Q: What does LDA on r2SCAN+rVV10 geometries give for a slab model of the tetragonal Hf0.5Zr0.5O2 (101) surface (P42/nmc, free-standing, 6 cation layers) (indexed on a 3.6 × 3.6 × 5.2 Å cell, Hf and Zr in alternate planes, bare, doped with 2 Y for Hf and 1 O vacancy per 45 Å² cell, dopants in the second cation layer) (remark: the same calculation in r2SCAN+rVV10 missed its lab check; the doped film is only metastable with the dopants in the middle)?
A: The segregation energy of Y dopants from mid-film sites (negative if energetically favourable) is -0.489 eV per Y.

Q: What does LDA on r2SCAN+rVV10 geometries give for a freestanding (001)-oriented monoclinic HfO2 (P21/c) thin film with a thickness of 6 cation layers (2×1 cell, bare, doped with 2 Y for Hf and 1 O vacancy per 53 Å² cell, dopants in the outermost cation layer) (remark: the same calculation in r2SCAN+rVV10 missed its lab check; the doped film is only metastable with the dopants in the middle)?
A: The segregation energy of Y dopants from mid-film sites (negative if energetically favourable) is -1.253 eV per Y.

Task: estimate the LDA on r2SCAN+rVV10 geometries result for a slab model of the orthorhombic Pca21 ZrO2 (100) surface (free-standing, 6 cation layers) (polar axis ∥ c, uncapped, 1×2 cell, Zr-site Y doping in the surface cation plane, 2 Y and 1 O vacancy per 51 Å²) (remark: the same calculation in r2SCAN+rVV10 missed its lab check; the doped film is only metastable; the doped film is only metastable with the dopants in the middle).
Answer: segregation energy of Y dopants from mid-film sites (negative if energetically favourable) -0.475 eV per Y